Computed values

formula & space group & theory & result & expt. \\
\hline
Y2MnSbO7 & Imma & r2SCAN+U & crystal density 5.79 g/cm^3; energy relative to competing phases 8 meV per atom & - \\
As$_{6}$Mg$_{4}$Mn$_{5}$O$_{24}$ & P2$_{1}$/c, #14 & r2SCAN meta-GGA & crystal density 4.10 g/cm^3; energy relative to competing phases 34 meV per atom; cohesive energy per atom 4.71 eV atom⁻¹ & - \\
La2Cu9Ga8 & R-3m & r2SCAN meta-GGA & crystal density 7.99 g/cm^3; energy relative to competing phases 63 meV per atom; cohesive energy per atom 3.75 eV atom⁻¹; density of states at the Fermi energy 0.34 per eV per atom & - \\
B2 BrRb & - & r2SCAN+rVV10 & crystal density 4.06 g/cm^3; energy relative to competing phases -315 meV per atom; cohesive energy per atom 3.14 eV atom⁻¹ & BrRb (Fm-3m): cohesive energy = 140.8 kcal/mol; BrRb (NaCl structure, Fm-3m): density = 3.351 g/cm³ (295 K) \\
Al$_{3}$NiSi$_{2}$Zr$_{3}$ & P$\bar{6}$2m, #189 & r2SCAN meta-GGA & crystal density 5.28 g/cm^3; energy relative to competing phases 44 meV per atom; cohesive energy per atom 5.40 eV atom⁻¹; density of states at the Fermi energy 0.56 per eV per atom & - \\
Al$_{2}$Gd$_{2}$Mg & P4/mbm, #127 & r2SCAN meta-GGA & crystal density 5.19 g/cm^3; energy relative to competing phases 50 meV per atom; cohesive energy per atom 3.73 eV atom⁻¹; density of states at the Fermi energy 0.59 per eV per atom & - \\
Bi$_{2}$Br$_{2}$O$_{4}$Pb & I4/mmm, #139 & r2SCAN+rVV10 & crystal density 8.64 g/cm^3; energy relative to competing phases 43 meV per atom; cohesive energy per atom 3.67 eV atom⁻¹ & - \\
Cs$_{3}$NiO$_{6}$ & P$\bar{1}$, #2 & r2SCAN+U & crystal density 4.06 g/cm^3; energy relative to competing phases 4 meV per atom & - \\
Ar$_{2}$P$_{2}$S$_{5}$ & I$\bar{4}$, #82 & r2SCAN+rVV10 & crystal density 1.93 g/cm^3; cohesive energy per atom 2.67 eV atom⁻¹ & - \\
AgAuO$_{2}$Pb & C2/c, #15 & r2SCAN+rVV10 & crystal density 10.55 g/cm^3; cohesive energy per atom 3.77 eV atom⁻¹ & - \\
Be$_{2}$GeTi & I4/mmm, #139 & r2SCAN meta-GGA & crystal density 4.72 g/cm^3; cohesive energy per atom 4.19 eV atom⁻¹; density of states at the Fermi energy 0.49 per eV per atom & - \\
Br$_{2}$Rb$_{4}$Te & R$\bar{3}$m, #166 & r2SCAN meta-GGA & crystal density 2.83 g/cm^3; energy relative to competing phases 61 meV per atom; cohesive energy per atom 2.72 eV atom⁻¹ & - \\